Calculated properties

Calculations on the gas-phase reaction La(OEt)3 + NH3 → La(NH2)(OEt)2 + EtOH with transition-state theory on ωB97M-V//PBE0-D3(BJ) (remark: not checked against measurements; the saddle lies below the separated products; the reactants first form a complex; the barrier from the reactants' complex may be much higher) yield a log10 of the pseudo-first-order rate constant in s⁻¹ at 100 Pa of co-reactant and 200 °C of -1.2, a log10 of the pseudo-first-order rate constant in s⁻¹ at 100 Pa of co-reactant and 300 °C of 0.5 and a log10 of the pseudo-first-order rate constant in s⁻¹ at 100 Pa of co-reactant and 400 °C of 1.7.

With PW6B95-D3(BJ)//ωB97X-D3(BJ), we obtain for an intermediate of the gas-phase ligand exchange Cu(iPr-amd) + BH3 → CuH + BH2N(C(CH3)(NCH(CH3)2))(CH(CH3)2) (singlet, with both the old and the new bonds; iPr-amd: N,N'-diisopropylacetamidinate) (remark: not checked against measurements) a ΔH(298 K) relative to separated reactants of -257.3 kJ mol⁻¹.

Calculations on an ordered monolayer of the phosphonic acid C4H11O3P (R-PO(OH)2 → RPO3H* + ½ H2, R = butyl) on bare Ru(0001) (3.17 molecules per nm², 1 per cell) with BEEF-vdW on rev-vdW-DF2 geometries (remark: not checked against measurements) yield a per-molecule reaction energy ΔE_r (from the uncoated surface and gaseous reactant, ΔE_r < 0 favorable) of -1.69 eV and a work function of the surface without the monolayer of 5.23 eV.

Calculations on SiH4 adsorbed on α-quartz SiO2(10-10) with 7.6 vicinal silanols per nm² (associative (non-dissociative) adsorption at 0.76 nm⁻²) with RPBE-D3//r2SCAN+rVV10 (remark: the same calculation in r2SCAN+rVV10 missed its lab check) yield a ΔE_ads (negative means binding) of -0.18 eV.

Calculations on the exchange equilibrium [HfF(OH)5]^2- + HF <=> [HfF2(OH)4]^2- + H2O in aqueous medium with r2SCAN-D4/SMD//B3LYP-D4 with no outer waters (remark: not checked against measurements, and ωB97M-V/SMD's mean absolute error on binding constants is 8.1 log units) yield a common logarithm of the reaction equilibrium constant at 25 °C of 13.9.

With one-shot HSE06 on r2SCAN+rVV10 orbitals and geometries, we obtain for a freestanding (100)-oriented tetragonal HfO2 (P42/nmc) thin film with a thickness of 8 cation layers (planes indexed in a 3.6 × 3.6 × 5.2 Å lattice, strained by +1.5% along both in-plane axes, bare surfaces) (remark: not checked against measurements; the film left that phase as it relaxed, and what it became depends on the search; the k-mesh can miss a band edge) an ionisation potential averaged over the two faces of 6.81 eV, an E_ea averaged over the two sides of 1.33 eV and a calculated energy band gap (counting any surface states) of 5.5 eV.

With r2SCAN+rVV10 on rescaled rev-vdW-DF2 geometries, we obtain for In in place of one Ta atom 3.3 Å below the Si-terminated TaSi2(10-12) surface (remark: the same calculation in rev-vdW-DF2 missed its lab check on pure metals) a reaction energy of In-for-Ta substitution by InH3 gas, with 3/2 H2(g) and solid Ta as by-products of 2.13 eV and a segregation energy ΔE_seg referenced to a like site 4.2 Å beneath the surface (negative values favour this site) of -0.50 eV.

Calculations on SiH4 on the bare (0001) facet of hexagonal La2O3 (associative (non-dissociative) adsorption at 0.83 nm⁻²) with HSE06-D3//r2SCAN+rVV10 (remark: not checked against measurements) yield a ΔE_ads (negative means binding) of -0.80 eV.